Simulation summary

[r2SCAN+rVV10] PdSc₂ (Fd3̄m, #227): ω_p,a = 0.90 eV, ħω_p,b = 0.90 eV, ω_p,c = 0.90 eV, plasma frequency maximized over polarization directions = 0.90 eV
[r2SCAN+rVV10] ScMnSi (P-62m): ω_p,a = 0.76 eV, ħω_p,b = 0.76 eV, ω_p,c = 2.07 eV, plasma frequency maximized over polarization directions = 2.07 eV, ω_p²(majority spin) − ω_p²(minority spin) = 0 eV²
[r2SCAN+rVV10] CeMg2Si2-type As₂BaPd₂: ω_p,a = 4.69 eV, ħω_p,b = 4.69 eV, ω_p,c = 3.03 eV, plasma frequency maximized over polarization directions = 4.69 eV